DFT results

Within HSE12, ZrVW2 (space group P4/mmm) (on the lattice of NbVW2) (remark: without LO-TO splitting) is found to have a highest-frequency Γ mode without LO–TO splitting of 341 cm-1.
Within r²SCAN, Cu2CdSnS2Te2 (space group Fmm2) (at 0.5 GPa) is found to have a lowest optical phonon frequency at Γ (imaginary shown as negative) of 46.39 cm-1.
GaAl2Sb3 (space group I-4m2) (at 0.5 GPa) was studied in PBEsol (remark: without LO-TO splitting), where its highest-frequency Γ mode without LO–TO splitting equals 337 cm-1.
Within HSE06, ZrTi2CuCd2 (space group I4/mmm) is found to have a magnetization M of 0.58 μ_B/atom.
Within PET-OMAD-S+D3(BJ) (machine-learned potential), Föppl-structure LiO is found to have a mean κ_lat (T = 300 K) of 8.155 W/m-K, a κL perpendicular to c at 300 K of 8.715 W/m-K, a lattice thermal conductivity κL along c at 300 K of 7.035 W/m-K and an orientation-averaged phonon thermal conductivity at 300 K for isotopically pure material of 8.248 W/m-K.
KCdP (space group P6_3/mmc) was studied in r²SCAN, where its lowest optical phonon frequency at Γ (imaginary shown as negative) equals 48.84 cm-1, its mean κ_lat (T = 300 K) equals 3.003 W/m-K, its lattice thermal conductivity κL along c at 300 K equals 1.274 W/m-K and its orientation-averaged phonon thermal conductivity at 300 K for isotopically pure material equals 3.068 W/m-K.
Within MACE-MPA-0 (machine-learned potential), MnAu2 (space group I4/mmm) is found to have a mean atomic volume of 17.3 Å³/atom.
Within PBEsol, Hf6ZrTiRh4 (space group I4mm) is found to have a longitudinal sound velocity vl (polycrystalline) of 4.424 km/s, a transverse elastic wave velocity in the polycrystal of 2.276 km/s and a θD from the mean sound velocity of 290.4 K.